With HSE06 + spin-orbit coupling, we obtain for an In0.4375Ga0.5625P/Al0.9375Ga0.0625As heterostructure, (110) orientation, at the in-plane lattice constant of GaAs a CBO (Al0.9375Ga0.0625As − In0.4375Ga0.5625P) of -0.025 eV, a VBO (In0.4375Ga0.5625P − Al0.9375Ga0.0625As) of 0.048 eV, a calculated energy gap of In0.4375Ga0.5625P of 1.942 eV and a calculated energy gap of Al0.9375Ga0.0625As of 1.964 eV.
With a dielectric-dependent hybrid + spin-orbit coupling, we obtain for a KNbO3/Ca0.5Pb0.5Hf0.5Ti0.5O3 heterostructure, (001) orientation, at the in-plane lattice constant of SrTiO3 (remark: this method failed a lab check: barrier for electrons) a CBO (Ca0.5Pb0.5Hf0.5Ti0.5O3 − KNbO3) of 1.435 eV.
Calculations on a NaSbO3/NaTa0.5Nb0.5O3 heterostructure, (001) orientation, at the in-plane lattice constant of NaTa0.5Nb0.5O3 with a dielectric-dependent hybrid + spin-orbit coupling (remark: this method failed a lab check: barrier for electrons) yield a CBO (NaTa0.5Nb0.5O3 − NaSbO3) of 1.000 eV.
With HSE06 + spin-orbit coupling, we obtain for a Cd0.6875Mg0.3125Te/CdTe heterostructure, (110) orientation, at the in-plane lattice constant of CdTe a CBO (CdTe − Cd0.6875Mg0.3125Te) of -0.258 eV, a VBO (Cd0.6875Mg0.3125Te − CdTe) of -0.191 eV, a calculated energy gap of Cd0.6875Mg0.3125Te of 1.716 eV and a calculated energy gap of CdTe of 1.266 eV.
With HSE06 + spin-orbit coupling, we obtain for a Si0.1875Ge0.8125/Ge heterostructure, (001) orientation, at the in-plane lattice constant of Si0.5Ge0.5 a CBO (Ge − Si0.1875Ge0.8125) of 0.065 eV, a VBO (Si0.1875Ge0.8125 − Ge) of -0.196 eV, a calculated energy gap of Si0.1875Ge0.8125 of 0.812 eV and a calculated energy gap of Ge of 0.681 eV.
With HSE06 + spin-orbit coupling, we obtain for InP/In0.875Al0.125P on InP(110) a CBO (In0.875Al0.125P − InP) of 0.129 eV, a VBO (InP − In0.875Al0.125P) of 0.024 eV, a calculated energy gap of InP of 1.384 eV and a calculated energy gap of In0.875Al0.125P of 1.537 eV.
Calculations on a ZnS0.75Te0.25/MgS0.875Se0.0625Te0.0625 heterostructure, (001) orientation, at the in-plane lattice constant of GaAs with HSE06 + spin-orbit coupling yield a CBO (MgS0.875Se0.0625Te0.0625 − ZnS0.75Te0.25) of 0.392 eV, a VBO (ZnS0.75Te0.25 − MgS0.875Se0.0625Te0.0625) of 0.968 eV, a calculated energy gap of ZnS0.75Te0.25 of 2.212 eV and a calculated energy gap of MgS0.875Se0.0625Te0.0625 of 3.572 eV.
Calculations on a Si0.90625Ge0.09375/Si0.1875Ge0.8125 heterostructure, (001) orientation, at the in-plane lattice constant of Si0.5Ge0.5 with HSE06 + spin-orbit coupling yield a CBO (Si0.1875Ge0.8125 − Si0.90625Ge0.09375) of 0.539 eV, a VBO (Si0.90625Ge0.09375 − Si0.1875Ge0.8125) of -0.546 eV, a calculated energy gap of Si0.90625Ge0.09375 of 0.819 eV and a calculated energy gap of Si0.1875Ge0.8125 of 0.812 eV.
With a dielectric-dependent hybrid + spin-orbit coupling, we obtain for NaNbO3/Ba0.5Pb0.5TiO3 on Ba0.5Pb0.5TiO3(001) (remark: this method failed a lab check: barrier for electrons) a CBO (Ba0.5Pb0.5TiO3 − NaNbO3) of 0.145 eV.
Calculations on an In0.3125Ga0.6875As/In0.25Al0.75As heterostructure, (001) orientation, at the in-plane lattice constant of InP with HSE06 + spin-orbit coupling yield a CBO (In0.25Al0.75As − In0.3125Ga0.6875As) of 0.773 eV, a VBO (In0.3125Ga0.6875As − In0.25Al0.75As) of 0.391 eV, a calculated energy gap of In0.3125Ga0.6875As of 0.589 eV and a calculated energy gap of In0.25Al0.75As of 1.753 eV.
With a dielectric-dependent hybrid + spin-orbit coupling, we obtain for a β-Al0.5In0.25Ga1.25O3/β-Al0.5Ga1.5O3 heterostructure, (−201) orientation, at the in-plane lattice constant of β-Ga2O3 a CBO (β-Al0.5Ga1.5O3 − β-Al0.5In0.25Ga1.25O3) of 0.061 eV, a calculated energy gap of β-Al0.5In0.25Ga1.25O3 of 5.183 eV and a calculated energy gap of β-Al0.5Ga1.5O3 of 5.409 eV.
With a dielectric-dependent hybrid + spin-orbit coupling, we obtain for PbHfO3/BiInO3 on PrScO3(001) (remark: this method failed a lab check: barrier for electrons) a CBO (BiInO3 − PbHfO3) of 0.048 eV.